Computed values

According to DFT (r2SCAN), Ca3Ni8Pt in R-3m (remark: metallic, and in good metals electrons carry most of the heat) has a K/μ of 2.22, a longitudinal speed of sound of 5.14 km/s, a transverse elastic wave velocity v_t of 2.73 km/s, a mean sound velocity v_m of 3.05 km/s, a T_D of 371 K and a minimum phonon thermal conductivity of 0.99 W m-1 K-1.
At the DFT (r2SCAN) level, LaRhIrGa2 in P4/nmm (remark: metallic, and in good metals electrons carry most of the heat) shows a K/μ of 3.99, a longitudinal speed of sound of 4.25 km/s, a transverse elastic wave velocity v_t of 1.84 km/s, a mean sound velocity v_m of 2.08 km/s, a T_D of 232 K and a minimum phonon thermal conductivity of 0.62 W m-1 K-1.
At the DFT (r2SCAN) level, HfZr2Zn3 in P4/mmm (remark: metallic, and in good metals electrons carry most of the heat) shows a K/μ of 2.21, a longitudinal speed of sound of 4.72 km/s, a transverse elastic wave velocity v_t of 2.51 km/s, a mean sound velocity v_m of 2.81 km/s, a T_D of 318 K and a minimum phonon thermal conductivity of 0.79 W m-1 K-1.
At the r2SCAN+U level, GaVF6 in R-3 shows a K/μ of 0.85, a longitudinal speed of sound of 4.83 km/s, a transverse elastic wave velocity v_t of 3.27 km/s, a mean sound velocity v_m of 3.57 km/s, a T_D of 464 K and a minimum phonon thermal conductivity of 1.2 W m-1 K-1.
At the DFT (r2SCAN) level, SmRhSi3 in I4mm (remark: metallic, and in good metals electrons carry most of the heat) shows a K/μ of 2.05, a longitudinal speed of sound of 5.72 km/s, a transverse elastic wave velocity v_t of 3.11 km/s, a mean sound velocity v_m of 3.47 km/s, a T_D of 400 K and a minimum phonon thermal conductivity of 1.0 W m-1 K-1.
According to r2SCAN+U, V3O5F3 in Cc has a K/μ of 1.59, a longitudinal speed of sound of 5.22 km/s, a transverse elastic wave velocity v_t of 3.06 km/s, a mean sound velocity v_m of 3.39 km/s, a T_D of 449 K and a minimum phonon thermal conductivity of 1.2 W m-1 K-1.
At the r2SCAN+rVV10 level, C9H10AgNO3 in P21 shows a K/μ of 2.89, a longitudinal speed of sound of 3.70 km/s, a transverse elastic wave velocity v_t of 1.80 km/s, a mean sound velocity v_m of 2.02 km/s, a T_D of 285 K and a minimum phonon thermal conductivity of 0.91 W m-1 K-1.
At the DFT (r2SCAN) level, Y2PtGeSi in C2/m (remark: metallic, and in good metals electrons carry most of the heat) shows a K/μ of 1.79, a longitudinal speed of sound of 4.83 km/s, a transverse elastic wave velocity v_t of 2.73 km/s, a mean sound velocity v_m of 3.04 km/s, a T_D of 331 K and a minimum phonon thermal conductivity of 0.77 W m-1 K-1.
According to DFT (r2SCAN), Zr3BBi in Cmcm (remark: metallic, and in good metals electrons carry most of the heat) has a K/μ of 1.62, a longitudinal speed of sound of 5.16 km/s, a transverse elastic wave velocity v_t of 3.00 km/s, a mean sound velocity v_m of 3.33 km/s, a T_D of 364 K and a minimum phonon thermal conductivity of 0.84 W m-1 K-1.
According to DFT (r2SCAN), CrPt6Cu in Fm-3m (remark: metallic, and in good metals electrons carry most of the heat) has a K/μ of 2.67, a longitudinal speed of sound of 4.44 km/s, a transverse elastic wave velocity v_t of 2.22 km/s, a mean sound velocity v_m of 2.49 km/s, a T_D of 303 K and a minimum phonon thermal conductivity of 0.83 W m-1 K-1.
At the r2SCAN+rVV10 level, C4H8CuO6 in P-1 shows a K/μ of 2.37, a longitudinal speed of sound of 4.05 km/s, a transverse elastic wave velocity v_t of 2.11 km/s, a mean sound velocity v_m of 2.36 km/s, a T_D of 334 K and a minimum phonon thermal conductivity of 1.0 W m-1 K-1.
At the r2SCAN+U level, Mn2Ti3Nb(PO4)6 in R3 shows a K/μ of 2.55, a longitudinal speed of sound of 7.79 km/s, a transverse elastic wave velocity v_t of 3.95 km/s, a mean sound velocity v_m of 4.43 km/s, a T_D of 564 K and a minimum phonon thermal conductivity of 1.6 W m-1 K-1.
According to DFT (r2SCAN), GdRh3B in Pm-3m (remark: metallic, and in good metals electrons carry most of the heat) has a K/μ of 2.15, a longitudinal speed of sound of 5.38 km/s, a transverse elastic wave velocity v_t of 2.88 km/s, a mean sound velocity v_m of 3.22 km/s, a T_D of 391 K and a minimum phonon thermal conductivity of 1.0 W m-1 K-1.
At the r2SCAN+rVV10 level, SrAl2SiS6 in C2/c shows a K/μ of 2.83, a longitudinal speed of sound of 4.35 km/s, a transverse elastic wave velocity v_t of 2.13 km/s, a mean sound velocity v_m of 2.39 km/s, a T_D of 245 K and a minimum phonon thermal conductivity of 0.57 W m-1 K-1.
According to DFT (r2SCAN), MnZnAl2 in I-4m2 (remark: metallic, and in good metals electrons carry most of the heat) has a K/μ of 1.28, a longitudinal speed of sound of 6.21 km/s, a transverse elastic wave velocity v_t of 3.84 km/s, a mean sound velocity v_m of 4.24 km/s, a T_D of 523 K and a minimum phonon thermal conductivity of 1.3 W m-1 K-1.
According to r2SCAN+U, BiNiPtO6 in P42nm has a K/μ of 2.73, a longitudinal speed of sound of 5.49 km/s, a transverse elastic wave velocity v_t of 2.72 km/s, a mean sound velocity v_m of 3.06 km/s, a T_D of 401 K and a minimum phonon thermal conductivity of 1.2 W m-1 K-1.
According to DFT (r2SCAN), Y4Pd3Al16 in P4/mmm (remark: metallic, and in good metals electrons carry most of the heat) has a K/μ of 1.51, a longitudinal speed of sound of 6.48 km/s, a transverse elastic wave velocity v_t of 3.85 km/s, a mean sound velocity v_m of 4.26 km/s, a T_D of 481 K and a minimum phonon thermal conductivity of 1.1 W m-1 K-1.
At the DFT (r2SCAN) level, double perovskite Sr2AlTaO6 in Fm-3m shows a K/μ of 1.58, a longitudinal speed of sound of 7.18 km/s, a transverse elastic wave velocity v_t of 4.21 km/s, a mean sound velocity v_m of 4.66 km/s, a T_D of 610 K and a minimum phonon thermal conductivity of 1.7 W m-1 K-1.
At the DFT (r2SCAN) level, K2ZrH6 in Ama2 shows a K/μ of 1.66, a longitudinal speed of sound of 5.08 km/s, a transverse elastic wave velocity v_t of 2.94 km/s, a mean sound velocity v_m of 3.26 km/s, a T_D of 411 K and a minimum phonon thermal conductivity of 1.1 W m-1 K-1.
At the DFT (r2SCAN) level, Y3IrAl3Sn2 in P-62m (remark: metallic, and in good metals electrons carry most of the heat) shows a K/μ of 1.42, a longitudinal speed of sound of 5.10 km/s, a transverse elastic wave velocity v_t of 3.07 km/s, a mean sound velocity v_m of 3.40 km/s, a T_D of 362 K and a minimum phonon thermal conductivity of 0.80 W m-1 K-1.
According to DFT (r2SCAN), NiBe in Pm-3m (remark: metallic, and in good metals electrons carry most of the heat) has a K/μ of 2.81, a longitudinal speed of sound of 6.73 km/s, a transverse elastic wave velocity v_t of 3.30 km/s, a mean sound velocity v_m of 3.71 km/s, a T_D of 538 K and a minimum phonon thermal conductivity of 1.8 W m-1 K-1.
At the DFT (r2SCAN) level, SrNi2Pt in R-3m (remark: metallic, and in good metals electrons carry most of the heat) shows a K/μ of 2.54, a longitudinal speed of sound of 4.06 km/s, a transverse elastic wave velocity v_t of 2.06 km/s, a mean sound velocity v_m of 2.31 km/s, a T_D of 256 K and a minimum phonon thermal conductivity of 0.63 W m-1 K-1.
At the DFT (r2SCAN) level, KBiO3 in Pn-3 shows a K/μ of 2.03, a longitudinal speed of sound of 4.29 km/s, a transverse elastic wave velocity v_t of 2.34 km/s, a mean sound velocity v_m of 2.61 km/s, a T_D of 303 K and a minimum phonon thermal conductivity of 0.76 W m-1 K-1.
At the DFT (r2SCAN) level, Ba3WN4 in Pbca shows a K/μ of 2.31, a longitudinal speed of sound of 3.52 km/s, a transverse elastic wave velocity v_t of 1.85 km/s, a mean sound velocity v_m of 2.07 km/s, a T_D of 221 K and a minimum phonon thermal conductivity of 0.52 W m-1 K-1.